DFT results

1. one Bi atom on unsupported monolayer h-BN with a hole formed by removing one N and its three neighbours, its 6 rim atoms each bonded to one H, adsorption minimum, periodically repeated 74-atom sheet: HSE06+rVV10 on r²SCAN+rVV10 geometries HOMO level, with the atom-side vacuum level as zero -5.87 eV, lowest unoccupied molecular orbital (LUMO) energy with respect to the vacuum on the atom's side of the sheet -3.25 eV
2. gas-phase formation of CH₃Si(CH₃)₂SiH₃ and H₂ from SiH(CH₃)₃ and SiH₄ by silylation: CCSD(T)//ωB97X-D3(BJ) (remark: not checked against measurements) enthalpy change of the reaction at 298 K 17.7 kJ/mol
3. gas-phase reaction e + GeF₃Br → GeF₂Br + F⁺ + 2e: r²SCAN-D4//ωB97X-D3(BJ) (remark: not checked against measurements) thermodynamic threshold energy at 0 K 22.59 eV
4. the reaction CHOH* → CH* + OH* on Si-terminated ZrSi2(021) (axes c < a < b): r²SCAN+rVV10//rev-vdW-DF2 (remark: not checked against measurements) ΔE_rxn (species adsorbed separately) -2.26 eV